{"formula": "the aqueous cleavage of the Ti-O bond of Ti(OH)3-OSi(OH)3 (a cluster model of a silicate of Ti) by HF with H3O⁺", "case": "3 further explicit waters, etchant at 1 mol/L, its parts already together, a path on which the metal first binds the new group", "xc": "r2SCAN-D4/SMD//B3LYP-D4", "remark": "this method missed its lab check; the metal has fewer neighbors than in many solids, so may react far more easily than its film; the metal may hold too few waters; ωB97M-V's barriers on metals are below measured ones; forms with a further bridge, which can be much lower, were left out", "Gibbs energy barrier at 25 °C (largest rise from the reactants or any minimum reached first) [kJ/mol]": 32.0, "log10 of the Eyring rate per bond in s⁻¹ (25 °C, 1 mol/L of preassociated etchant)": 7.2}
{"formula": "tetragonal (P42/nmc) HfO₂:Be with Be at a cation-site fraction of 6.25% and compensating V_O at an O-site fraction of 3.12%", "case": "stress-free, one quasi-random Hf30Be2O62 cell", "xc": "r2SCAN+rVV10", "remark": "not checked against measurements; the tetragonal cell is distorted, and is tetragonal only on average", "shortest edge of the pseudocubic cell [Å]": 5.052, "middle edge of the pseudocubic cell [Å]": 5.057, "longest edge of the pseudocubic cell [Å]": 5.140}
{"formula": "molybdenum (110) surface, bare before adsorption, with 21.5 × 10¹⁴ H atoms/cm² adsorbed", "case": "reaction 1/2 H2(g) → H(surface), 0.84 nm² cell", "xc": "RPBE//r2SCAN+rVV10", "remark": "r2SCAN+rVV10 missed its lab check", "mean reaction energy (from zero up to this coverage) [eV]": -0.32, "mean reaction energy (from 14.3 per nm² up to this coverage) [eV]": 0.16}
{"formula": "gaseous GeBr2", "case": "name: dibromogermylene", "xc": "ωB97M-V//ωB97X-D3(BJ)", "change in the cation's energy on relaxing from the neutral's geometry [eV]": -0.30, "change in the anion's energy on relaxing from the neutral's geometry [eV]": -0.25}
{"formula": "a-InGaZnO₄ with 6.9 OH/nm²", "case": "etch step *Ga + *OH + HF(g) + H2O(g) → *Ga-F + H2O(g) + H2O(g) (HF turning OH into H2O, with H2O as the proton's relay, with its F going to Ga), 1.16 nm² cell", "xc": "r2SCAN+rVV10", "remark": "not checked against measurements; no saddle was found; one patch of a glass that a learned potential made; the barrier from the intact adsorbed state is unknown; the surface is metastable, as it has a lower form", "activation barrier (from the start of the path) [eV]": 0.00, "overall barrier (largest rise from any state to a later one, desorption included) [eV]": 1.52}
{"formula": "interstitial O in amorphous In-Ga-Zn oxide (In:Ga:Zn = 3:1:1)", "case": "at a site where it rests at charge 0 as a peroxide ion, with O bonded to Ga at 1.95 Å, Zn at 2.14 Å, In at 2.30 Å, and O bonded to Zn at 2.09 Å, In at 2.26 Å, In at 2.43 Å, Fermi level at the conduction band minimum, against ½O2", "xc": "HSE06 (relaxed in HSE06)", "remark": "a learned potential made the glass; not checked against measurements, and a related check on crystals missed; one site in one model; includes a lasting rearrangement of the glass", "formation energy (charge -1) [eV]": 0.59, "formation energy (charge -2) [eV]": -0.66}
{"formula": "Ga-Zn-O in the amorphous phase (Ga:Zn at. ratio 1:2)", "case": "Ga atom (bonded to 4 O; 3.83 Å from the defect) at an O vacancy holding two H (charge +2; as one H on metal and a hydroxyl; the missing O was bonded to 2 Ga and 1 Zn; nearest metals Ga at 1.8 Å, Ga at 1.9 Å, Zn at 2.3 Å, Zn at 2.7 Å and Zn at 3.6 Å)", "xc": "LAK on r2SCAN geometries", "remark": "such values missed their lab check; a learned potential made the glass", "quadrupole coupling C_Q of ⁷¹Ga [MHz]": 9.4}
{"formula": "neutral He atom interacting with a neutral Os atom in vacuum", "case": "lowest electronic state found, head-on collision, by centre-of-mass energy", "xc": "scalar-relativistic CCSD(T)", "remark": "not checked against measurements", "distance of closest approach (at 300 eV) [Å]": 0.4733, "distance of closest approach (at 1000 eV) [Å]": 0.300, "distance of closest approach (at 3000 eV) [Å]": 0.1841}
{"formula": "gaseous RuF6⁺", "case": "cation of: ruthenium hexafluoride", "xc": "ωB97M-V//ωB97X-D3(BJ)", "remark": "a ground state's spin is unsure; the ion may have a lower form", "ground-state spin multiplicity": 4}
{"formula": "gaseous HfF4(py)⁻", "case": "doublet, anion of: tetrafluoro(pyridine)hafnium", "xc": "ωB97X-D3(BJ)", "shortest Hf-F distance (center to ligand) [Å]": 1.952, "longest Hf-F distance (center to ligand) [Å]": 1.983, "Hf-N distance [Å]": 2.172, "smallest F-Hf-F angle [degrees]": 92, "largest F-Hf-F angle [degrees]": 174, "smallest F-Hf-N angle [degrees]": 87}
{"formula": "diamond cubic Si", "sg": "Fd-3m", "case": "defect pair of arsenic at a substitutional site and platinum at a substitutional site, charge -1, spin 1, about C3v symmetry, nucleus: Si with 4 Si at 2.36 to 2.37 Å, 3.8 Å from the atom with the most spin, mean of 6 alike", "xc": "DD-PBE0 on HSE06 geometries", "remark": "the ground state is unsure; sensitive to the k-mesh; rough, as it's sensitive to the k-mesh; the isotropic part lacks core polarization", "isotropic ²⁹Si hyperfine coupling a [MHz]": -18.8, "axial ²⁹Si hyperfine coupling b (A∥ = a + 2b) [MHz]": -1.68}
{"formula": "amorphous 2:1:3 indium-gallium-zinc oxide", "case": "O atom (bonded to 1 In, 1 Ga and 2 Zn; 2.95 Å from the defect) at interstitial H (charge -1; as a hydroxyl; nearest metals Zn at 2.3 Å, Zn at 2.4 Å, Zn at 2.5 Å, In at 2.5 Å and Zn at 2.7 Å)", "xc": "r²SCAN", "remark": "such values missed their lab check; a learned potential made the glass; it may ionize in a larger cell; metals trap two of the electrons, and in HSE06 such forms are almost never as stable as charge +1; includes a lasting rearrangement of the glass", "quadrupole coupling C_Q of ¹⁷O [MHz]": -1.85, "field-gradient asymmetry η": 0.50}